Simulation summary

DFT (r2SCAN) run on Pb12Ti11MoO35F (space group P4mm) finished: formation energy = -2.5 eV/atom
DFT (r2SCAN) run on hexagonal Sr3Ca3RhPd2 (space group P-62m, #189) finished: formation energy = -0.4 eV/atom